crystal  case  method  remark  effective coordination number of Ca  mean bond length around O [Å]
tetragonal P42/nmc phase of HfO2 with Ca on 3.12% of the cation sublattice, 1.56% of O sites vacant for charge compensation and a further 1.56% vacant without compensation  zero pressure, one Hf31CaO62 SQS  r2SCAN+rVV10  the tetragonal cell is distorted, and is tetragonal only on average  6.6  2.136